DFT results

With DFT (PBE), we obtain for a P-for-Ge substitution (site 1 of 3) in SnGe (space group P3m1) (1/12 substitution) (remark: doubtful: it includes the strain energy of another functional's geometry) an energy of substitution of 0.2 eV.
With DFT (PBEsol), we obtain for a N-for-C substitution (next to 4 Si) in NbSi₄C₅ (space group Cm) (1/25 substitution) an energy of substitution of -1.3 eV.